First-principles data

formula & symmetry & system & functional & remark & result \\
\hline
ZrUS2Se2 & Pmn21 & - & rev-vdW-DF2 & - & net magnetization 0.32 μB/atom \\
Y2IrNi3Ga4 & P-4m2 & - & MVS & - & density of states within about 0.4 eV of the Fermi energy 0.575 states/eV per atom \\
SnGeSi₂O₈ & P2/m & neutral V_Si, supercell size: 48 atoms & r2SCAN & - & net spin magnetisation per cell 4 μ_B; largest local magnetic moment (spin contribution) 0.686 μ_B \\
FeBi2 & I4/mcm & Cd substituting for Bi, 1 in 16 & SevenNet-0 (machine-learned potential) & - & energy of substitution -0.21 eV \\
Ru₂IrCo₄ intermetallic & R3m & - & vdW-DF-C09 & - & density of states within about 0.2 eV of the Fermi energy 1.306 states/eV per atom; spin polarization P close to the Fermi level -23.21 %; largest local magnetic moment (spin contribution) 1.490 μ_B \\
La2Cu2SO3 & R-3m & - & HSE06 & - & energy at which optical absorption first reaches 10 per micrometre 3.918 eV; reflectance at 589 nm 14.96 %; optical constant n at 589 nm 2.262; absorption index k at 589 nm 0.000; optical constant n at 193 nm 2.265; absorption index k at 193 nm 0.985 \\
Y₃Ge₂Si₂ & C2/m & (001) surface plane, 6.7-Å-thick slab & HSE06 & doubtful: it includes the strain energy of another functional's geometry & γ_surf 1.03 J/m2 \\
ordered HfS₁.₅Se₀.₅ & Pm & two-dimensional structure, 1L & HSE06+D3 & - & conduction band minimum below the vacuum level 4.94 eV \\